DFT results

Cs<sub>2</sub>SiN<sub>2</sub> [C2/m] by r2SCAN+rVV10 → enthalpy of formation -0.7 eV/atom
K<sub>4</sub>TeI<sub>2</sub> [P4<sub>1</sub>22], compare: mixture by RPBE → RPBE equilibrium volume 61.82 Å³ per atom, ΔE<sub>f</sub> (RPBE) -1.260 eV/atom
Ra₂TiReO₆ [P4mm, tetragonal] by r2SCAN+U → mass per unit volume 9.61 g/cm³, formation energy ΔE<sub>cp</sub> relative to the most competing phases 27 meV per atom
NaBPO<sub>4</sub>F [P2<sub>1</sub>] by DFT-r2SCAN → mass per unit volume 2.28 g/cm³, formation energy ΔE<sub>cp</sub> relative to the most competing phases 15 meV per atom, cohesive energy 5.43 eV/atom
InAl<sub>2</sub>Sb<sub>3</sub> (indium aluminum antimonide) [Imm2] by DFT-HSE06 → calculated E<sub>gap</sub> 1.6 eV
Tl7Fe2F11 [C2/m] by r2SCAN+U → average volume per atom 18 Å³ per atom
Cs<sub>2</sub>MgMnF<sub>6</sub> (cesium magnesium manganese fluoride) [P4/mmm] by DFT-HSE06 → calculated minimum vertical gap between the valence and conduction bands 6.67 eV, mass per unit volume 4.87 g/cm³
silver dichloride [P4<sub>2</sub>/m] by DFT-HSE06 → enthalpy of formation -0.3 eV/atom
Na<sub>2</sub>CaC<sub>4</sub> (sodium calcium carbide) [P-4m2] by DFT-r2SCAN → magnetic moment per atom 0.0 Bohr magnetons per atom
Cs<sub>2</sub>Pb<sub>2</sub>Te<sub>3</sub> (cesium lead telluride) [I2<sub>1</sub>3] by DFT-HSE06 → calculated E<sub>gap</sub> 1.6 eV
CmCuPO [P4/nmm] by DFT-r2SCAN → incompressibility 93 GPa
CrCoP (chromium cobalt phosphide) [Pnma] by DFT-PBE → highest magnetic moment on any atom 2.08 μ_B, saturation magnetization 0.00 T, unsigned degree of spin polarisation at E<sub>F</sub> 0.0 %, FM stabilisation energy against the most favourable competing order -40 meV per magnetic atom
CuNb<sub>3</sub>Se<sub>6</sub> (copper niobium selenide) [P6<sub>3</sub>22] by r2SCAN+rVV10 → enthalpy of formation -0.9 eV/atom
lithium beryllium phosphate [I-4] by DFT-HSE06 → calculated minimum vertical gap between the valence and conduction bands 9.08 eV
BiBaO<sub>2</sub>I [C2/m] by DFT-HSE06 → calculated E<sub>gap</sub> 4.2 eV
Tl4Cu3F12 [R-3] by DFT-r2SCAN (remark: the magnetic order is undecided) → highest magnetic moment on any atom 0.72 μ_B, saturation magnetization 0.00 T, FM stabilisation energy against the most favourable competing order -8.5 meV per magnetic atom
Cs2AgCl4 [Cmce] by HSEsol → enthalpy of formation -1.4 eV/atom
NaLaPtSn [F-43m] by DFT-PBE → mass per unit volume 8.75 g/cm³, formation energy ΔE<sub>cp</sub> relative to the most competing phases 133 meV per atom, cohesive energy 4.18 eV/atom
CdAgPS<sub>4</sub> [I-4] by DFT-r2SCAN → magnetic moment per atom 0.0 Bohr magnetons per atom
NaCoF3 [R-3c] by r2SCAN+U → magnetic moment per atom 0.0 Bohr magnetons per atom
CsVS<sub>2</sub>O<sub>8</sub> [P-3] by r2SCAN+U (remark: the magnetic order is undecided) → highest magnetic moment on any atom 1.58 μ_B, saturation magnetization 0.13 T, FM stabilisation energy against the most favourable competing order 0.0 meV per magnetic atom
K<sub>2</sub>CrS<sub>2</sub> (potassium chromium sulfide) [Cmc2<sub>1</sub>] by DFT-PBE → highest magnetic moment on any atom 3.26 μ_B, saturation magnetization 0.00 T, FM stabilisation energy against the most favourable competing order -4 meV per magnetic atom
Re-Ni compound ReNi [Pmma] by DFT-r2SCAN → magnetic moment per atom 0.0 Bohr magnetons per atom
LiCuZnS<sub>2</sub> (lithium copper zinc sulfide) [P3m1] by r2SCANh → magnetic moment per atom 0.0 Bohr magnetons per atom
full-Heusler TiFe<sub>2</sub>Sb by DFT-PBE → enthalpy of formation -0.3 eV/atom
ReCrO<sub>4</sub>F<sub>2</sub> [P1] by PET-OMat → (∂P/∂T)_V at 300 K (MLIP) 1.55 MPa/K
W<sub>9</sub>O<sub>25</sub>Cl<sub>4</sub> [P2] by DFT-r2SCAN → calculated minimum vertical gap between the valence and conduction bands 2.27 eV
selenium [Fd-3m] by DFT-PBE → mass per unit volume 5.13 g/cm³, formation energy ΔE<sub>cp</sub> relative to the most competing phases 178 meV per atom, cohesive energy 2.45 eV/atom [experimental value: Se (P3121): cohesive energy 227.2 kJ/mol (sublimation enthalpy to atoms); Se (grey, P3121): density 4.82 g/cm³ (293 K)]
CaRh<sub>2</sub>As<sub>2</sub> (calcium rhodium arsenide) [P3<sub>2</sub>21] by DFT-PBEsol → calculated E<sub>gap</sub> 0.0 eV
ReOs [P-6m2] by DFT-PBE → magnetic moment per atom 0.0 Bohr magnetons per atom
CrHfF6 [I4/mmm] by r2SCAN+U+rVV10 → enthalpy of formation -3.5 eV/atom
ErFe2B2 [I4/mmm] by DFT-PBE → shear modulus of elasticity 88.3 GPa, E 214 GPa